First-principles data

HfPb2GeO8 (Cmm2), on the lattice of HfSn2GeO8
functional: DFT-r2SCAN
average nearest-neighbour interatomic distance: 1.945 Å
average distance from the Pb site to its 6 nearest neighbors: 2.115 Å

Cd2Zn3Se3Te2 (R3m), +1% biaxial strain in the (11-20) plane
functional: PET-OMat-S (machine-learned potential)
strain energy per atom: 1.411 meV atom⁻¹
half-trace of the in-plane stress tensor (compression negative): 0.796 GPa

Ga2Sb2TeS3Se2 (P1), on the lattice of Ga2Al2TeS3Se2
functional: DFT-PBEsol
remark: without LO-TO splitting
maximum zone-center phonon frequency (no LO-TO splitting): 353 cm-1

ZrTiV2Si2 (P4mm)
functional: RPA@r2SCAN
formation energy: -0.7 eV/atom

CaRhNiSi2 (I-4m2)
functional: DFT-r2SCAN
lattice parameter a: 3.986 Å
unit-cell parameter c: 9.972 Å
density: 5.405 g/cm^3
average nearest-neighbour interatomic distance: 2.495 Å
shortest Ni–X distance (X in the first shell): 2.348 Å
maximum first-shell Ni–neighbour separation r_max: 2.348 Å

SnGePAs (R3m)
functional: DFT (LDA)
remark: doubtful: it includes the strain energy of another functional's geometry
formation energy: 0.1 eV/atom

La2Br4ICl (Amm2), at 4 GPa
functional: r2SCAN+D4
theoretical energy gap: 2.6 eV

Si2CGe (P3m1), +2.4% biaxial strain in the (0001) plane, other dimensions held
functional: DFT-PBEsol
remark: doubtful
(ρλ)_c: 56.83 10⁻¹⁶ Ω m²